BaPt₂S₃ (P4₁2₁2, no. 92), Y(Ba) by r2SCAN with HSE06 band edges → (+/0) donor level above the valence band 2.02 eV, (+/0) donor level below the conduction band 0.05 eV
Rb₂NbF₆ (P3̄m1, no. 164), (011̄1) face, top layer 2 F, then F by DFT-r2SCAN → local moment on the niobium atoms nearest the surface 0.47 Bohr magnetons
orthorhombic barium difluoride (Pnma, no. 62), neutral V(F), F-rich growth conditions, 4c site at fractional coordinates (0.47, 0.25, 0.83) by DFT-r2SCAN → ΔE_f 6.62 eV
germanium (Ge), (Oᵢ + V(Ge)) complex by DFT-HSE06 → binding energy of the complex for p-type limit, E_F = E_v (positive if bound) 1.52 eV, binding energy of the complex for E_F = E_v + E_g/2 (positive if bound) 1.34 eV, binding energy of the complex for n-type limit, E_F = E_c (positive if bound) 0.93 eV, binding energy of the complex for neutral defects (positive if bound) 1.52 eV
ordered CuInTe₁.₅S₀.₅ (C2, no. 5), (110) face, top layer Cu, then Te, from the bulk band edges by r2SCAN+rVV10 → ionisation energy 4.96 eV
Sn(SO3)2 (P21/c), Ga on Sn's site by r2SCAN with HSE06 band edges (remark: further charges may be stable) → no. of unpaired e⁻ (charge 0) 1, no. of unpaired e⁻ (charge -1) 0.00
Ca₂YIrO₆ (P2₁/c, no. 14), (001) face, top layer 2 O, then YIr by DFT-r2SCAN → electron work function 4.02 eV
BaAl4O7 (Pnma), (010) surface, ending in BaO over Al, from the bulk band edges by DFT-r2SCAN → ionisation energy 6.05 eV